Simulation summary

With r2SCAN+U shifted to the HSE06 gap, we obtain for Na2NiO2 (Cmc21) a refractive index along the a axis at 589 nm of 2.04, a refractive index for 589 nm light polarised parallel to the b-axis of 1.89 and a n (E ∥ c, λ = 589 nm) of 1.86. With r2SCAN+U shifted to the HSE06 gap, we obtain for Ag2MnPdCl6 (R3) a refractive index perpendicular to the c axis at 589 nm of 2.48 and a n (E ∥ c, λ = 589 nm) of 2.39. With r2SCAN+rVV10 shifted to the HSE06 gap, we obtain for Na3YSc2Te6 (C2/m) a refractive index at 589 nm normal to the ab plane of 2.80, a refractive index for 589 nm light polarised parallel to the b-axis of 3.31 and a refractive index along the a axis at 589 nm of 3.31. Calculations on K2HoWO4(PO4) (Ibca) with r2SCAN shifted to the HSE06 gap yield a refractive index along the a axis at 589 nm of 1.70, a refractive index for 589 nm light polarised parallel to the b-axis of 1.73 and a n (E ∥ c, λ = 589 nm) of 1.71.